Calculated properties

Compound, Case, Functional, Remark, Result
single gas-phase pair of neutral Ar and Pt atoms, "lowest state found, E(AB) − E(A) − E(B)", scalar-relativistic ωB97M-V, "not checked against measurements; lacks spin-orbit coupling, which matters here", E_int at R = 2.8 Å 0.030 eV
single gas-phase pair of neutral O and Ir atoms, "lowest state found, E(AB) − E(A) − E(B)", scalar-relativistic ωB97M-V, "not checked against measurements; lacks spin-orbit coupling, which matters here", E_int at R = 0.8 Å 150.6 eV; E_int at R = 0.9 Å 84.44 eV; E_int at R = 1 Å 46.63 eV; E_int at R = 1.1 Å 24.19 eV; E_int at R = 1.2 Å 10.73 eV; E_int at R = 1.3 Å 2.863 eV
an isolated pair of neutral Mo and Os atoms, "lowest electronic state found, relative to the separate atoms", scalar-relativistic CCSD(T), not checked against measurements, E_int at R = 0.45 Å 5102.4 eV; E_int at R = 0.5 Å 3597.5 eV; E_int at R = 0.6 Å 1923.3 eV; E_int at R = 0.7 Å 1102.8 eV; E_int at R = 0.8 Å 646.3 eV; E_int at R = 0.9 Å 380.3 eV
single gas-phase pair of neutral Ga and Re atoms, "lowest state found, E(AB) − E(A) − E(B)", scalar-relativistic ωB97M-V, not checked against measurements, E_int at R = 0.35 Å 8076.2 eV; E_int at R = 0.4 Å 5469.3 eV; E_int at R = 0.45 Å 3838.7 eV; E_int at R = 0.5 Å 2760.3 eV; E_int at R = 0.6 Å 1459.0 eV; E_int at R = 0.7 Å 795.3 eV
single gas-phase pair of neutral Ge and Hf atoms, "lowest state found, E(AB) − E(A) − E(B)", scalar-relativistic r²SCAN, "not checked against measurements; lacks spin-orbit coupling, which matters here", E_int at R = 1.6 Å 10.67 eV; E_int at R = 1.8 Å 2.616 eV; E_int at R = 2 Å -0.997 eV; E_int at R = 2.2 Å -2.363 eV
single gas-phase pair of neutral F and Cl atoms, "lowest state found, E(AB) − E(A) − E(B)", scalar-relativistic PBE0, not checked against measurements, E_int at R = 0.8 Å 73.29 eV; E_int at R = 0.9 Å 39.58 eV; E_int at R = 1 Å 20.60 eV; E_int at R = 1.1 Å 9.813 eV; E_int at R = 1.2 Å 3.686 eV; E_int at R = 1.3 Å 0.272 eV
single gas-phase pair of neutral Tc and Ta atoms, "lowest state found, E(AB) − E(A) − E(B)", scalar-relativistic PBE0, not checked against measurements, E_int at R = 0.35 Å 10465.2 eV; E_int at R = 0.4 Å 7160.3 eV; E_int at R = 0.45 Å 4999.9 eV; E_int at R = 0.5 Å 3509.8 eV; E_int at R = 0.6 Å 1850.5 eV; E_int at R = 0.7 Å 1049.7 eV
single gas-phase pair of neutral Ca and Rb atoms, "lowest state found, E(AB) − E(A) − E(B)", scalar-relativistic r²SCAN, not checked against measurements, E_int at R = 0.6 Å 771.6 eV; E_int at R = 0.7 Å 485.7 eV; E_int at R = 0.8 Å 318.5 eV; E_int at R = 0.9 Å 211.4 eV; E_int at R = 1 Å 141.2 eV; E_int at R = 1.1 Å 97.96 eV
single gas-phase pair of neutral Ti and La atoms, "lowest state found, E(AB) − E(A) − E(B)", scalar-relativistic r²SCAN, not checked against measurements, E_int at R = 0.7 Å 619.4 eV; E_int at R = 0.8 Å 387.5 eV; E_int at R = 0.9 Å 250.2 eV
single gas-phase pair of neutral Na and Br atoms, "lowest state found, E(AB) − E(A) − E(B)", scalar-relativistic ωB97M-V, not checked against measurements, E_int at R = 1.1 Å 43.78 eV; E_int at R = 1.2 Å 30.11 eV; E_int at R = 1.3 Å 20.75 eV; E_int at R = 1.4 Å 13.92 eV; E_int at R = 1.5 Å 8.778 eV; E_int at R = 1.6 Å 4.935 eV
single gas-phase pair of neutral K and Ba atoms, "lowest state found, E(AB) − E(A) − E(B)", scalar-relativistic r²SCAN, not checked against measurements, E_int at R = 0.6 Å 1029.6 eV; E_int at R = 0.7 Å 623.4 eV; E_int at R = 0.8 Å 403.8 eV; E_int at R = 0.9 Å 274.5 eV; E_int at R = 1 Å 190.7 eV; E_int at R = 1.1 Å 132.1 eV
single gas-phase pair of neutral Mg and I atoms, "lowest state found, E(AB) − E(A) − E(B)", scalar-relativistic LDA, not checked against measurements, E_int at R = 0.5 Å 1206.0 eV; E_int at R = 0.6 Å 710.2 eV; E_int at R = 0.7 Å 440.8 eV; E_int at R = 0.8 Å 272.1 eV; E_int at R = 0.9 Å 170.1 eV; E_int at R = 1 Å 109.6 eV